- orthorhombic Cs2I in Pnma: DFT (PBE) formation energy -0.99 eV per atom
- rhombohedral Si3As4O12 in R3: DFT (PBE) formation energy -1.91 eV per atom
- CeTlPb in P63/mmc: DFT (PBE) formation energy -0.17 eV per atom
- orthorhombic AgSe2 in Pnnm: DFT (r2SCAN) formation energy -0.09 eV per atom
- orthorhombic Sc(OH)2Br in Pcca: r2SCAN+rVV10 formation energy -2.04 eV per atom
- YAuH2 in Cmcm: DFT (r2SCAN) formation energy -0.58 eV per atom
- ZrTa3N2 in P31m: DFT (r2SCAN) formation energy -1.12 eV per atom
- monoclinic Ba4Nb2O9 in Cm: DFT (r2SCAN) formation energy -3.13 eV per atom
- rhombohedral CsPaSe3 in R-3m: r2SCAN+rVV10 formation energy -1.61 eV per atom
- orthorhombic Cs3Ag2Au in Immm: DFT (PBE) formation energy -0.04 eV per atom
- monoclinic C6H2O2NBr3 in C2/c: r2SCAN+D4 formation energy 0.06 eV per atom
- Dy2SiTe in R-3m: DFT (PBEsol) formation energy -1.12 eV per atom
- cubic TlSrHfTaO6 in F-43m: DFT (r2SCAN) formation energy -3.04 eV per atom
- trigonal Fe4V2O11 in P321: r2SCAN+rVV10 formation energy -1.96 eV per atom
- monoclinic Lu2NbO5(OH) in Pc: DFT (r2SCAN) formation energy -3.15 eV per atom
- U2Ru3Pt3 in R-3m: DFT (r2SCAN) formation energy -0.57 eV per atom